We ran r²SCAN on PtMg in R-3m and found that its atomic volume is 16.1 Å³ per atom.
We ran r2SCAN+rVV10 on YCaSbTe in P4/mmm and found that its atomic volume is 30.6 Å³ per atom.